At the PBEsol level, Hf$_{2}$SiN$_{4}$(310) in Fd$\bar{3}$m, No. 227 shows a surface energy σ of 1.44 J m⁻².
At the DD-RSH-CAM with spin-orbit coupling level, Ti2OsIr2Ge2 in I-42d shows a theoretical smallest vertical gap relative to the band gap E$_{g}$, both from DD-RSH-CAM of 0.00 eV.
According to LDA, ScCu$_{4}$Al intermetallic in F$\bar{4}$3m, No. 216 has a crystallographic density D$_{x}$ of 6.95 g/cm^3 and a density of states at the Fermi energy of 0.16 per eV per atom.
According to r2SCAN, Zr$_{30}$KGe$_{6}$Si$_{2}$N$_{10}$Te$_{4}$ in P2/m, No. 10 has an atomic volume of 19.1 Å³/atom.